PBEsol run on rhombohedral bismuth ferrite, Sn dopant on a Bi site, site fraction 1/6 (remark: doubtful) finished: total magnetic moment per cell = 0.011 Bohr magnetons, largest atomic spin magnetic moment = 3.622 Bohr magnetons
mBJ run on ordered Ge1.5Si1.5N4 (No. 146), neutral Ge vacancy, 28 atoms per supercell finished: total magnetic moment per cell = 4 Bohr magnetons, largest atomic spin magnetic moment = 0.593 Bohr magnetons
PBE run on zinc-blende aluminum phosphide, neutral P vacancy, 32 atoms per supercell finished: total magnetic moment per cell = 0.976 Bohr magnetons, largest atomic spin magnetic moment = 0.137 Bohr magnetons
PBEsol run on O7Sc2Ti2 (No. 12), Mg dopant on a Sc site, x_Mg = 25% finished: total magnetic moment per cell = 1 Bohr magnetons, largest atomic spin magnetic moment = 0.091 Bohr magnetons